Simulation summary

## fluorite CdF2 in Fm-3m
PBEsol results
compression modulus: 108 GPa
measured: bulk modulus 105.4 GPa (fluorite, 295 K, adiabatic, ultrasonic pulse)

## Sn2PbSi in C2, monoclinic
PBEsol results
compression modulus: 45 GPa